DFT results

Calculations on MeOH adsorbed on Si(111), with one F on each top Si atom (coverage 0.87 × 10¹⁴ cm⁻², molecular state) with r2SCAN+rVV10 (remark: an idealized termination) yield a shortest hydrogen bond (O-H···F, from the adsorbate's H to the acceptor) of 1.89 Å, a largest change in C-O bond length on adsorption of 0.015 Å, a largest change in C-H bond length on adsorption of -0.006 Å and a largest change in O-H bond length on adsorption of 0.003 Å. Calculations on O₂/α-Al₂O₃(0001), hydroxylated (terminal OH: 5.1 nm⁻², bridging OH: 5.1 nm⁻²) (coverage 0.73 × 10¹⁴ cm⁻², molecular state) with r2SCAN+rVV10 yield a shortest hydrogen bond (O-H···O, from the surface's H to the acceptor) of 2.27 Å and a largest change in O-O bond length on adsorption of -0.001 Å.